Calculated properties

AlCl₃ adsorbed on amorphous SiO₂ with 2.1 OSiMe3 and 2.1 OH per nm², 0.69 intact molecules per nm²
functional: r2SCAN+rVV10
remark: distant slab atoms move, so it may depend on the cell's size; one small patch, and a learned potential made the glass; the surface is metastable, as it has a lower form
adsorption-induced deformation energy of the surface: 0.72 eV
molecular deformation energy on adsorption: 0.57 eV
interaction energy between the deformed adsorbate and the deformed surface: -3.05 eV
ΔE_c,nl on adsorption (nonlocal dispersion term): -0.49 eV
change in zero-point energy upon adsorption: 0.04 eV
maximum adsorbate vibrational wavenumber (harmonic approximation): 560 cm^-1

1,3-butadiene adsorbed on hydroxylated α-Al2O3(0001), with 15.3 bridging OH per nm², 0.73 intact molecules per nm²
functional: r2SCAN+rVV10
adsorption-induced deformation energy of the surface: 0.02 eV
molecular deformation energy on adsorption: 0.00 eV
interaction energy between the deformed adsorbate and the deformed surface: -0.50 eV
ΔE_c,nl on adsorption (nonlocal dispersion term): -0.24 eV

Si(nPr)Cl3 adsorbed on Si(100)-(2×1), with one H on each dimer atom, 0.85 intact molecules per nm²
functional: r2SCAN+rVV10
adsorption-induced deformation energy of the surface: 0.00 eV
molecular deformation energy on adsorption: 0.00 eV
interaction energy between the deformed adsorbate and the deformed surface: -0.39 eV
ΔE_c,nl on adsorption (nonlocal dispersion term): -0.32 eV

WCl₆ adsorbed at the fluorinated (-111) face of monoclinic HfO₂, 18.3 F per square nanometre, 0.76 intact molecules per nm²
functional: r2SCAN+rVV10
remark: the surface is metastable, as it has a lower form
adsorption-induced deformation energy of the surface: 0.03 eV
molecular deformation energy on adsorption: 0.01 eV
interaction energy between the deformed adsorbate and the deformed surface: -0.57 eV
ΔE_c,nl on adsorption (nonlocal dispersion term): -0.42 eV